First-principles data

1. GdPd2In (Fm-3m): DFT-PBE largest local moment 6.97 Bohr magnetons, saturation magnetization 0.00 T, abs((N_↑ − N_↓)/(N_↑ + N_↓)) at E_F 0.0 %, energy of the lowest non-ferromagnetic order relative to the ferromagnetic state -5 meV per magnetic atom
2. orthorhombic B6CaMn2 (Immm): DFT-PBE largest local moment 1.24 Bohr magnetons, saturation magnetization 0.00 T, abs((N_↑ − N_↓)/(N_↑ + N_↓)) at E_F 0.0 %, energy of the lowest non-ferromagnetic order relative to the ferromagnetic state -33.6 meV per magnetic atom
3. orthorhombic MgMoO4V (C2221): r2SCAN+U largest local moment 1.69 Bohr magnetons, saturation magnetization 0.00 T, energy of the lowest non-ferromagnetic order relative to the ferromagnetic state -131 meV per magnetic atom
4. tetragonal CrO2Rb (I-42d): DFT-r2SCAN largest local moment 2.33 Bohr magnetons, saturation magnetization 0.53 T, energy of the lowest non-ferromagnetic order relative to the ferromagnetic state 46 meV per magnetic atom
5. monoclinic MnNb2S4 (Pc): r2SCAN+rVV10 largest local moment 4.14 Bohr magnetons, energy of the lowest non-ferromagnetic order relative to the ferromagnetic state -35 meV per magnetic atom
6. CrO3Yb orthochromite: r2SCAN+U (remark: the magnetic order is undecided) largest local moment 2.35 Bohr magnetons, saturation magnetization 0.00 T, energy of the lowest non-ferromagnetic order relative to the ferromagnetic state -33 meV per magnetic atom; vs expt.: ordered moment = 2.8 μB (orthorhombic perovskite, for Cr, neutron diffraction)
7. monoclinic BrY (C2/m): r2SCAN+D4 largest local moment 0.13 Bohr magnetons, saturation magnetization 0.06 T, abs((N_↑ − N_↓)/(N_↑ + N_↓)) at E_F 40 %, energy of the lowest non-ferromagnetic order relative to the ferromagnetic state 5 meV per magnetic atom
8. monoclinic Eu2S4Si (P21): r2SCAN+rVV10 largest local moment 6.86 Bohr magnetons, saturation magnetization 1.00 T, energy of the lowest non-ferromagnetic order relative to the ferromagnetic state 3 meV per magnetic atom
9. trigonal Cs2FeO4 (P-3m1): r2SCAN+rVV10 largest local moment 1.28 Bohr magnetons, saturation magnetization 0.00 T, energy of the lowest non-ferromagnetic order relative to the ferromagnetic state -1 meV per magnetic atom
10. monoclinic IrLi2O4 (P2/c): DFT-r2SCAN largest local moment 0.90 Bohr magnetons, saturation magnetization 0.00 T, energy of the lowest non-ferromagnetic order relative to the ferromagnetic state -139 meV per magnetic atom
11. tetragonal FeIr2Mn6Os (I41md): DFT-r2SCAN largest local moment 3.70 Bohr magnetons, energy of the lowest non-ferromagnetic order relative to the ferromagnetic state -294 meV per magnetic atom
12. orthorhombic FePd2Te2 (Ibam): DFT-r2SCAN largest local moment 2.95 Bohr magnetons, saturation magnetization 0.30 T, abs((N_↑ − N_↓)/(N_↑ + N_↓)) at E_F 17 %, energy of the lowest non-ferromagnetic order relative to the ferromagnetic state 6 meV per magnetic atom
13. tetragonal Mo2O7Y2 (I41/a): r2SCAN+U largest local moment 1.15 Bohr magnetons
14. hexagonal AlBe3NbTi (P63mc): DFT-r2SCAN largest local moment 0.56 Bohr magnetons, saturation magnetization 0.22 T, abs((N_↑ − N_↓)/(N_↑ + N_↓)) at E_F 26 %, energy of the lowest non-ferromagnetic order relative to the ferromagnetic state 2 meV per magnetic atom
15. Ca2CuUO6 (P2/m): r2SCAN+U largest local moment 0.47 Bohr magnetons, saturation magnetization 0.00 T, energy of the lowest non-ferromagnetic order relative to the ferromagnetic state -35 meV per magnetic atom
16. rhombohedral Mn5O12Sb2 (R-3): DFT-r2SCAN largest local moment 4.05 Bohr magnetons, saturation magnetization 0.00 T, energy of the lowest non-ferromagnetic order relative to the ferromagnetic state -25.9 meV per magnetic atom
17. cubic F6FeNaRb2 (Fm-3m): DFT-PBE largest local moment 3.92 Bohr magnetons, saturation magnetization 0.00 T, energy of the lowest non-ferromagnetic order relative to the ferromagnetic state -2 meV per magnetic atom
18. orthorhombic BaCuLaO5Tl (Aem2): DFT-r2SCAN largest local moment 0.50 Bohr magnetons, saturation magnetization 0.00 T, energy of the lowest non-ferromagnetic order relative to the ferromagnetic state -76.7 meV per magnetic atom
19. orthorhombic CoF4Na2 (Pbam): r2SCAN+U (remark: the magnetic order is undecided) largest local moment 2.62 Bohr magnetons, saturation magnetization 0.00 T, energy of the lowest non-ferromagnetic order relative to the ferromagnetic state 0.0 meV per magnetic atom
20. tetragonal F6K2V (I4/mmm): DFT-r2SCAN (remark: the magnetic order is undecided) largest local moment 0.76 Bohr magnetons, saturation magnetization 0.09 T, energy of the lowest non-ferromagnetic order relative to the ferromagnetic state 0.0 meV per magnetic atom
21. rhombohedral Eu2IrSn (R3m): DFT-r2SCAN largest local moment 6.87 Bohr magnetons, saturation magnetization 1.57 T, abs((N_↑ − N_↓)/(N_↑ + N_↓)) at E_F 27 %, energy of the lowest non-ferromagnetic order relative to the ferromagnetic state 2 meV per magnetic atom
22. cubic In5S8 (F-43m): DFT-r2SCAN largest local moment 0.18 Bohr magnetons, saturation magnetization 0.04 T, abs((N_↑ − N_↓)/(N_↑ + N_↓)) at E_F 96 %, energy of the lowest non-ferromagnetic order relative to the ferromagnetic state 10 meV per magnetic atom
23. tetragonal LiMnN2 (I-42d): DFT-r2SCAN largest local moment 1.48 Bohr magnetons, saturation magnetization 0.00 T, abs((N_↑ − N_↓)/(N_↑ + N_↓)) at E_F 0.0 %, energy of the lowest non-ferromagnetic order relative to the ferromagnetic state -8 meV per magnetic atom
24. orthorhombic Cl4FeNa2 (Pbam): DFT-r2SCAN largest local moment 3.53 Bohr magnetons, saturation magnetization 0.00 T, energy of the lowest non-ferromagnetic order relative to the ferromagnetic state -1 meV per magnetic atom
25. hexagonal CoFO3P (P63mc): r2SCAN+U+rVV10 largest local moment 2.65 Bohr magnetons, saturation magnetization 0.00 T, energy of the lowest non-ferromagnetic order relative to the ferromagnetic state -3 meV per magnetic atom
26. cubic MnSe2V (Fd-3m): DFT-r2SCAN largest local moment 4.37 Bohr magnetons, saturation magnetization 0.00 T, energy of the lowest non-ferromagnetic order relative to the ferromagnetic state -58 meV per magnetic atom
27. tetragonal C2CoFeSc2 (P42/mcm): DFT-r2SCAN largest local moment 1.79 Bohr magnetons, saturation magnetization 0.00 T, abs((N_↑ − N_↓)/(N_↑ + N_↓)) at E_F 0.0 %, energy of the lowest non-ferromagnetic order relative to the ferromagnetic state -164 meV per magnetic atom
28. tetragonal H5MnRb2 (P4/mmm): DFT-r2SCAN largest local moment 2.87 Bohr magnetons, saturation magnetization 0.00 T, energy of the lowest non-ferromagnetic order relative to the ferromagnetic state -83 meV per magnetic atom
29. tetragonal As2CsMn2Na (P4mm): r2SCAN+rVV10 largest local moment 3.97 Bohr magnetons, saturation magnetization 0.00 T, energy of the lowest non-ferromagnetic order relative to the ferromagnetic state -408.6 meV per magnetic atom
30. Rb3RhO3 (Cmcm): DFT-r2SCAN largest local moment 1.69 Bohr magnetons, saturation magnetization 0.29 T
31. tetragonal FeGaRh2 (I4/mmm): DFT-r2SCAN largest local moment 3.41 Bohr magnetons, saturation magnetization 0.98 T, abs((N_↑ − N_↓)/(N_↑ + N_↓)) at E_F 49 %, energy of the lowest non-ferromagnetic order relative to the ferromagnetic state 41 meV per magnetic atom
32. trigonal Cl10Mn7S2 (P-3m1): r2SCAN+U+rVV10 (remark: the magnetic order is undecided) largest local moment 4.50 Bohr magnetons, saturation magnetization 0.14 T